crystal; space group; system; method; remark; result
iron platinum (FePt); R-3m; (11-20) surface plane, 5.4 Å film; DFT-PBE; -; "density of states within about 0.2 eV of the Fermi level 0.909 states/eV per atom; spin polarisation near the Fermi level -64.62 %; largest spin moment on one atom 3.222 μB"
Ga3Al2Sb5; R3m; (11-20) surface, 6.6 Å film; DFT-r2SCAN; doubtful: it includes the strain energy of another functional's geometry; surface energy 0.62 J/m2
hexagonal trisodium bismuthide; P6_3/mmc; (0001) surface plane, 19.3 Å film; SevenNet-l3i5 (machine-learned potential); -; surface energy 0.20 J/m2
HfSnPtSe6; P3m1; neutral Sn-on-Se antisite (site 5 of 6), 36-atom cell; DFT-HSE06; doubtful: the step to a band edge, which was taken from another method's bands, may not hold here; theoretical gap between filled and empty levels 0.000 eV